At the HSE06+D3(BJ) level, GeS2 (germanium disulfide) (space group P4_2/nmc) shows a calculated widest gap in the density of states around E_F of 2.371 eV and a calculated electronic gap between occupied and empty levels of 2.371 eV. In the lab, GeS2 (phase not stated) shows a band gap of 3.4 eV.
According to HSE06, Al_{Ga} (next to 4 P) in Ga2In5P6As (space group R3m) (1 in 6) has a calculated widest gap in the density of states around E_F of 0.986 eV and a calculated electronic gap between occupied and empty levels of 0.986 eV.